First-principles data

Formula, Space group, Theory, Result
ErCuSn, No. 216, PBEsol, atomic volume 21.8 Å³ per atom
TlAu7O4, No. 12, SevenNet-l3i5 (machine-learned potential), formation energy -0.11 eV/atom